First-principles data

r2SCANh run on Ag₂PbBi₂Te₂ [#166] finished: ΔHf = -0.14 eV atom⁻¹
r2SCAN+rVV10 run on Mg₁₀MnBi₆Te₂ [#156] finished: E_exf = 14.4 meV Å⁻²